PBEsol gives Ag6MnTi (P4/mmm) a volume of 16.6 Å³ per atom.
r²SCAN+D3(BJ) gives Mo2S8TaW (Cm) (-3.6% biaxial strain parallel to (100)) a calculated band gap of 0.00 eV.